Calculated properties

formula; space group; functional; remark; result; measured
Mg-Hf-Rh-In compound Mg₂HfRh₄In; P4/mmm, tetragonal; DFT (PBEsol); -; "shear modulus (Hill average) 79.75 GPa; Young's modulus (Hill average) 205.8 GPa; elastic constant C11 272.8 GPa; elastic constant C12 97.59 GPa; elastic constant C13 122.5 GPa; elastic constant C33 243.5 GPa"; -
SrO (strontium oxide); P6₃/mmc, hexagonal; DFT (r2SCAN); -; "shear modulus (Hill average) 25.86 GPa; Young's modulus (Hill average) 69.61 GPa; elastic constant C11 98.68 GPa; elastic constant C12 79.39 GPa; elastic constant C13 40.17 GPa"; "SrO (Fm-3m): shear modulus 58.1 GPa (298 K); SrO (cubic, Fm-3m): Young's modulus 143 GPa (polycrystal, 293 K)"
VTeCl; C2/m, monoclinic; rVV10; -; "shear modulus (Hill average) 20.40 GPa; Young's modulus (Hill average) 51.50 GPa; Poisson's ratio (Hill average) 0.263"; -
CsYCdCl₆ (cesium yttrium cadmium chloride); P312, trigonal; DFT (LDA); -; "shear modulus (Hill average) 4.97 GPa; Young's modulus (Hill average) 13.32 GPa; elastic constant C11 35.34 GPa; elastic constant C12 21.58 GPa; elastic constant C13 14.02 GPa"; -
CaNiPdSi₂ (calcium nickel palladium silicide); I4̄m2, tetragonal; PET-OMat-S (machine-learned potential); -; "shear modulus (Hill average) 43.91 GPa; Young's modulus (Hill average) 115.4 GPa; elastic constant C11 165.3 GPa; elastic constant C12 53.21 GPa; elastic constant C13 82.72 GPa; elastic constant C33 171.1 GPa"; -
CaMgSi (calcium magnesium silicide); Pnma, orthorhombic; DFT (r2SCAN); -; "shear modulus (Hill average) 44.03 GPa; Young's modulus (Hill average) 103.8 GPa; Poisson's ratio (Hill average) 0.178; longitudinal speed of sound in a polycrystal 7.076 km/s; transverse speed of sound in a polycrystal 4.427 km/s"; -
MgLu2HfO6; R-3; MACE-MPA-0 (machine-learned potential); -; "shear modulus (Hill average) 70.42 GPa; Young's modulus (Hill average) 174.7 GPa; elastic constant C11 319.8 GPa; elastic constant C12 116.1 GPa; elastic constant C13 34.51 GPa; elastic constant C33 131.2 GPa"; -
PbGeCl₂I₂; P1̄, triclinic; rVV10; -; "shear modulus (Hill average) 4.55 GPa; Young's modulus (Hill average) 12.47 GPa; Poisson's ratio (Hill average) 0.369; longitudinal speed of sound in a polycrystal 2.116 km/s; transverse speed of sound in a polycrystal 0.964 km/s"; -
KTlPdClBr₃; Pm, monoclinic; DFT (PBEsol); -; "shear modulus (Hill average) 7.58 GPa; Young's modulus (Hill average) 19.33 GPa; highest zone-centre vibration of the computed cell 307.4 cm⁻¹; energy of mixing from Tl2PdClBr3 and K2PdClBr3 in the Amm2 structure 1.187 meV/atom; Poisson's ratio (Hill average) 0.275; longitudinal speed of sound in a polycrystal 2.297 km/s"; -
In2Ga2AlP5; I-4m2; PET-OMat-S (machine-learned potential); -; "shear modulus (Hill average) 38.96 GPa; Young's modulus (Hill average) 98.48 GPa; elastic constant C11 128.1 GPa; elastic constant C12 27.35 GPa; elastic constant C13 52.18 GPa; elastic constant C33 105.9 GPa"; -
Cd₄HgTe₅ (cadmium mercury telluride); R3m, rhombohedral; Stillinger-Weber (force field); -; "shear modulus (Hill average) 18.73 GPa; Young's modulus (Hill average) 49.00 GPa; elastic constant C11 69.75 GPa; elastic constant C12 30.23 GPa; elastic constant C13 27.73 GPa; elastic constant C33 72.15 GPa"; -
Mo-Pd compound MoPd₃; Pmmn, orthorhombic; EAM (force field); -; "shear modulus (Hill average) 34.54 GPa; Young's modulus (Hill average) 96.32 GPa; Poisson's ratio (Hill average) 0.394; longitudinal speed of sound in a polycrystal 4.235 km/s; transverse speed of sound in a polycrystal 1.770 km/s; elastic Debye temperature 238.4 K"; -
Au-Cu compound AuCu₄; I4/m, tetragonal; PET-OMAD-S (machine-learned potential); -; "shear modulus (Hill average) 40.99 GPa; Young's modulus (Hill average) 113.3 GPa; elastic constant C11 205.7 GPa; elastic constant C12 125.4 GPa; elastic constant C13 146.9 GPa; elastic constant C33 183.9 GPa"; -
ZrTi2O; Imma; SevenNet-l3i5 (machine-learned potential); doubtful: the cells may differ in a second way, such as a distortion that only some of them made, so their differences needn't come from the stated change; "shear modulus (Hill average) 37.63 GPa; Young's modulus (Hill average) 100.8 GPa; highest zone-centre vibration of the computed cell 402.6 cm⁻¹; energy of mixing from Zr3O and Ti3O in the R-3c structure 5.984 meV/atom"; -
LiInS₂ (lithium indium sulfide); R3̄m, rhombohedral; PBEsol+D3; -; "shear modulus (Hill average) 42.04 GPa; Young's modulus (Hill average) 101.7 GPa; elastic constant C11 131.7 GPa; elastic constant C12 34.98 GPa; elastic constant C13 28.27 GPa"; -
In5N2PAs2; Imm2; MACE-MPA-0 (machine-learned potential); -; "shear modulus (Hill average) 27.01 GPa; Young's modulus (Hill average) 71.75 GPa; Poisson's ratio (Hill average) 0.328; Vickers hardness (empirical estimate) 4.079 GPa; longitudinal speed of sound in a polycrystal 4.296 km/s; transverse speed of sound in a polycrystal 2.173 km/s"; -
BaBO₃; P1, triclinic; DFT (r2SCAN); -; "shear modulus (Hill average) 18.76 GPa; Young's modulus (Hill average) 48.72 GPa; Poisson's ratio (Hill average) 0.299; longitudinal speed of sound in a polycrystal 3.970 km/s; transverse speed of sound in a polycrystal 2.127 km/s"; -
Ti-Ni-Pd compound Ti₂Ni₅Pd; I4/mmm, tetragonal; PET-OMat-S (machine-learned potential); -; "shear modulus (Hill average) 90.71 GPa; Young's modulus (Hill average) 234.8 GPa; highest zone-centre vibration of the computed cell 282.5 cm⁻¹; energy of mixing from TiNi3 and TiPd3 in the Pm-3m structure 30.27 meV/atom; Poisson's ratio (Hill average) 0.294; longitudinal speed of sound in a polycrystal 6.098 km/s"; -
Ba₃GeS₄O; R3m, rhombohedral; MACE-MPA-0 (machine-learned potential); -; "shear modulus (Hill average) 15.97 GPa; Young's modulus (Hill average) 42.60 GPa; highest zone-centre vibration of the computed cell 640.2 cm⁻¹; energy of mixing from Ba3GeO5 and Ba3GeS5 in the P-43m structure -2.320 meV/atom; Poisson's ratio (Hill average) 0.334; longitudinal speed of sound in a polycrystal 4.025 km/s"; -
Rh₂NiGe (rhodium nickel germanide); P4/mmm, tetragonal; PET-OMat-S (machine-learned potential); -; "shear modulus (Hill average) 74.63 GPa; Young's modulus (Hill average) 199.9 GPa; elastic constant C11 294.8 GPa; elastic constant C12 138.4 GPa; elastic constant C13 186.8 GPa; elastic constant C33 249.1 GPa"; -
LaPd2GeSi; I4mm; SevenNet-l3i5 (machine-learned potential); -; "shear modulus (Hill average) 30.95 GPa; Young's modulus (Hill average) 85.07 GPa; elastic constant C11 159.8 GPa; elastic constant C12 73.78 GPa; elastic constant C13 100.9 GPa; elastic constant C33 145.0 GPa"; -
CsRbGeF4Br2; I-4m2; SevenNet-0 (machine-learned potential); -; "shear modulus (Hill average) 2.14 GPa; Young's modulus (Hill average) 6.08 GPa; highest zone-centre vibration of the computed cell 534.0 cm⁻¹; energy of mixing from Rb2GeF4Br2 and Cs2GeF4Br2 in the I4/mmm structure 3.885 meV/atom; Poisson's ratio (Hill average) 0.423; longitudinal speed of sound in a polycrystal 2.145 km/s"; -
Ni-Ag compound Ni₄Ag; R3̄m, rhombohedral; EAM (force field); -; "shear modulus (Hill average) 45.61 GPa; Young's modulus (Hill average) 121.9 GPa; elastic constant C11 203.4 GPa; elastic constant C12 92.33 GPa; elastic constant C13 74.97 GPa; elastic constant C33 229.5 GPa"; -
Sr2Ge; Fm-3m; PET-OMat-S (machine-learned potential); -; "shear modulus (Hill average) 19.87 GPa; Young's modulus (Hill average) 47.93 GPa; elastic constant C11 67.34 GPa; elastic constant C12 7.05 GPa; elastic constant C44 14.94 GPa; Poisson's ratio (Hill average) 0.206"; -
Zr₃VN₄ (zirconium vanadium nitride); Pmm2, orthorhombic; SevenNet-0 (machine-learned potential); -; "shear modulus (Hill average) 86.30 GPa; Young's modulus (Hill average) 234.7 GPa; Poisson's ratio (Hill average) 0.359; longitudinal speed of sound in a polycrystal 7.577 km/s; transverse speed of sound in a polycrystal 3.548 km/s; elastic Debye temperature 526.5 K"; -
NaAgN₂O₆; R3̄, rhombohedral; PBEsol+D3(BJ); -; "shear modulus (Hill average) 12.50 GPa; Young's modulus (Hill average) 34.08 GPa; highest zone-centre vibration of the computed cell 1349 cm⁻¹; energy of mixing from NaNO3 and AgNO3 in the R-3c structure -1.753 meV/atom; Poisson's ratio (Hill average) 0.363; longitudinal speed of sound in a polycrystal 4.082 km/s"; -
Hf-Ru-In-Ga compound Hf₃Ru₆InGa₂; Immm, orthorhombic; MACE-MPA-0 (machine-learned potential); -; "shear modulus (Hill average) 102.0 GPa; Young's modulus (Hill average) 261.9 GPa; highest zone-centre vibration of the computed cell 223.0 cm⁻¹; energy of mixing from HfRu2In and HfRu2Ga in the Fm-3m structure 9.929 meV/atom; Poisson's ratio (Hill average) 0.284; longitudinal speed of sound in a polycrystal 5.268 km/s"; -
Ba-Eu-Ca-Mg compound Ba₃Eu₃Ca₂Mg₄; I4/mmm, tetragonal; MACE-MPA-0 (machine-learned potential); not the ground state; "shear modulus (Hill average) 9.33 GPa; Young's modulus (Hill average) 23.36 GPa; highest zone-centre vibration of the computed cell 151.5 cm⁻¹; energy of mixing from Ba3CaMg2 and Eu3CaMg2 in the P4/mmm structure 21.26 meV/atom; Poisson's ratio (Hill average) 0.252; longitudinal speed of sound in a polycrystal 2.812 km/s"; -
B₅PAsSb₃; R3m, rhombohedral; SevenNet-0 (machine-learned potential); -; "shear modulus (Hill average) 46.92 GPa; Young's modulus (Hill average) 125.3 GPa; elastic constant C11 200.0 GPa; elastic constant C12 99.97 GPa; elastic constant C13 82.85 GPa; elastic constant C33 208.1 GPa"; -
Ti₂MoPd₃Ge₃ (titanium molybdenum palladium germanide); Amm2, orthorhombic; PET-OMAD-S (machine-learned potential); -; "shear modulus (Hill average) 62.53 GPa; Young's modulus (Hill average) 167.3 GPa; Poisson's ratio (Hill average) 0.338; longitudinal speed of sound in a polycrystal 5.352 km/s; transverse speed of sound in a polycrystal 2.650 km/s; elastic Debye temperature 358.3 K"; -
Zn₂InNO₂; Cmc2₁, orthorhombic; DFT (PBEsol); -; "shear modulus (Hill average) 42.64 GPa; Young's modulus (Hill average) 115.8 GPa; Poisson's ratio (Hill average) 0.358; longitudinal speed of sound in a polycrystal 5.571 km/s; transverse speed of sound in a polycrystal 2.619 km/s"; -
Sr₂PbS₃ (strontium lead sulfide); P3̄m1, trigonal; PET-MAD-S 1.6 (machine-learned potential); -; "shear modulus (Hill average) 33.28 GPa; Young's modulus (Hill average) 82.61 GPa; elastic constant C11 94.90 GPa; elastic constant C12 28.43 GPa; elastic constant C13 36.77 GPa; elastic constant C33 85.16 GPa"; -